[r2SCAN+rVV10] single layer of SnS-type PbS, optimized after seeding polar displacements (remark: not checked against measurements; it has no polar well): armchair lattice parameter aac = 4.196 Å, lattice constant along the zigzag (ZZ) axis = 4.196 Å, distance between the top and bottom atomic planes = 2.88 Å, ferroelectric displacement of the metal atoms in the armchair direction = -0.001 Å
[r2SCAN+rVV10] single layer of SnS-type SiS, optimized after seeding polar displacements (remark: not checked against measurements; another form is lower than the polar one): armchair lattice parameter aac = 4.727 Å, lattice constant along the zigzag (ZZ) axis = 3.325 Å, distance between the top and bottom atomic planes = 2.51 Å, ferroelectric displacement of the metal atoms in the armchair direction = 0.844 Å
[GGA-PBEsol] an SnS-type monolayer of Sn2SSe (Sn and S above, Sn and Se below), relaxed from a polar start (remark: not checked against measurements): armchair lattice parameter aac = 4.225 Å, lattice constant along the zigzag (ZZ) axis = 4.135 Å, distance between the top and bottom atomic planes = 2.76 Å, ferroelectric displacement of the metal atoms in the armchair direction = 0.195 Å, 2D in-plane polarisation = 177 pC/m, V(top vacuum) − V(bottom vacuum) = 0.037 V